Simulation summary

Within PET-OMat-S (machine-learned potential), CrN$_3$NbTa (P3m1) is found to have a polycrystalline shear modulus in the Voigt-Reuss-Hill approximation of 104.2 GPa, a modulus of elasticity (Hill average) of 276.7 GPa, an elastic modulus C$_{11}$ of 432.0 GPa, an elastic modulus C$_{12}$ of 183.4 GPa, an elastic modulus C$_{13}$ of 218.3 GPa and an elastic modulus C$_{33}$ of 314.9 GPa.
Ba2CoHgO4 (P2/m) was studied in PBEsol, where its polycrystalline shear modulus in the Voigt-Reuss-Hill approximation equals 14.63 GPa, its modulus of elasticity (Hill average) equals 40.11 GPa, its max. atomic spin moment m$_s$ equals 2.347 μB, its ν (Hill average) equals 0.371, its polycrystalline P-wave velocity equals 3.587 km s⁻¹ and its transverse acoustic velocity v$_T$ in polycrystalline form equals 1.623 km s⁻¹.
Within PET-MAD-S 1.6 (machine-learned potential), HfInZr$_4$ (Cmmm) is found to have a polycrystalline shear modulus in the Voigt-Reuss-Hill approximation of 32.29 GPa, a modulus of elasticity (Hill average) of 86.21 GPa, a ν (Hill average) of 0.335, a polycrystalline P-wave velocity of 4.017 km s⁻¹, a transverse acoustic velocity v$_T$ in polycrystalline form of 2.001 km s⁻¹ and a Debye temperature from elastic constants of 236.5 K.
Ge$_2$Pb$_5$Sn$_3$ (Imm2) was studied in PET-MAD-S 1.6 (machine-learned potential), where its polycrystalline shear modulus in the Voigt-Reuss-Hill approximation equals 13.59 GPa, its modulus of elasticity (Hill average) equals 36.61 GPa, its ν (Hill average) equals 0.347, its polycrystalline P-wave velocity equals 2.851 km s⁻¹, its transverse acoustic velocity v$_T$ in polycrystalline form equals 1.381 km s⁻¹ and its Debye temperature from elastic constants equals 140.2 K.
Within SevenNet-0 (machine-learned potential), AgNi$_2$S$_4$ (Fd-3m) is found to have a polycrystalline shear modulus in the Voigt-Reuss-Hill approximation of 19.33 GPa, a modulus of elasticity (Hill average) of 54.31 GPa, an elastic modulus C$_{11}$ of 110.0 GPa, an elastic modulus C$_{12}$ of 87.56 GPa, an elastic modulus C$_{44}$ of 27.82 GPa and a ν (Hill average) of 0.405.
AsBaK (F-43m) (keeping the KBaSb lattice) was studied in r2SCAN, where its polycrystalline shear modulus in the Voigt-Reuss-Hill approximation equals 8.26 GPa, its modulus of elasticity (Hill average) equals 19.92 GPa, its elastic modulus C$_{11}$ equals 31.91 GPa, its elastic modulus C$_{12}$ equals 0.99 GPa and its elastic modulus C$_{44}$ equals 5.28 GPa.
Within PET-OMAD-S (machine-learned potential), GePdZr (Pnma) is found to have a polycrystalline shear modulus in the Voigt-Reuss-Hill approximation of 77.43 GPa, a modulus of elasticity (Hill average) of 197.9 GPa, a ν (Hill average) of 0.278, a polycrystalline P-wave velocity of 5.305 km s⁻¹, a transverse acoustic velocity v$_T$ in polycrystalline form of 2.942 km s⁻¹ and a Debye temperature from elastic constants of 381.5 K.
Within PET-OMAD-S (machine-learned potential), Ga$_2$In$_2$PSb$_3$ (R3m) is found to have a polycrystalline shear modulus in the Voigt-Reuss-Hill approximation of 21.53 GPa, a modulus of elasticity (Hill average) of 56.18 GPa, an elastic modulus C$_{11}$ of 78.44 GPa, an elastic modulus C$_{12}$ of 32.09 GPa, an elastic modulus C$_{13}$ of 29.25 GPa and an elastic modulus C$_{33}$ of 93.94 GPa.